Calculated properties

Calculations on an O atom (bonded to 1 In, 2 Ga and 1 Zn; 2.92 Å from the defect) at an O vacancy (charge 0; the missing O was bonded to 2 In and 2 Ga; nearest metals In at 1.6 Å, Ga at 2.0 Å, Ga at 2.4 Å, In at 2.6 Å and Zn at 2.9 Å) in amorphous InGaZnO4 with r2SCAN meta-GGA (remark: such values missed their lab check; a learned potential made the glass) yield a quadrupole coupling C_Q of ¹⁷O of -3.55 MHz and a field-gradient asymmetry η of 0.61.